Computed values

With PBE, we obtain for Sn2MnCuHo [P4/nmm] an a of 4.328 Å and a lattice constant c of 11.26 Å.
Calculations on Mg3GeO4 [Cm] with LDA yield a formation energy from the elements of -2.32 eV/atom.